DFT results

Ge3 Ta3 V2 (space group No. 193)
functional: r2SCAN
electrons per atom (filled shells, Ta 5d): 4.1
band centre from the Fermi level (filled shells, Ta 5d): -2.49 eV
electrons per atom (filled shells, V 3d): 4.0
band centre from the Fermi level (filled shells, V 3d): -2.01 eV
electrons per atom (filled shells, Ge 4s): 1.3
band centre from the Fermi level (filled shells, Ge 4s): -9.89 eV

tetragonal Ru2Ge3
functional: r2SCAN shifted to the HSE06 gap
refractive index at 589 nm (across c): 5.03
refractive index at 589 nm (along c): 5.59

Ca1 Co2 Ga1 (space group No. 194)
functional: r2SCAN
field gradient Vzz (Ca): -5.10 ×10²¹ V/m²
field gradient's asymmetry (Ca): 0.00
quadrupole coupling size (Ca): 5.04 MHz
highest NQR line (Ca): 1.08 MHz
field gradient Vzz (Co): 1.74 ×10²¹ V/m²
field gradient's asymmetry (Co): 0.00

Ti2NbN (space group R-3m)
functional: r2SCAN
interband ε2 (3 eV): 17
interband ε2 (5 eV): 11

Cr1 N3 Sr1 (space group No. 63)
functional: r2SCAN
interband ε2 (3 eV): 6.2
interband ε2 (5 eV): 3.1

Br8 K3 Sn1 Tl3 (space group No. 166)
functional: r2SCAN+rVV10
energy above hull: 36 meV/atom
cohesive energy: 2.99 eV/atom
density: 4.39 g/cm³
formation energy with spin-orbit coupling: -1.273 eV/atom

As2 Ca1 Mg1 Sr1 (space group No. 36)
functional: r2SCAN+rVV10
mean electron effective mass: 0.36 electron masses

simple cubic Bi
functional: r2SCAN+rVV10
elastic constant (C11): 135 GPa
elastic constant (C12): 13.6 GPa
elastic constant (C44): 7.8 GPa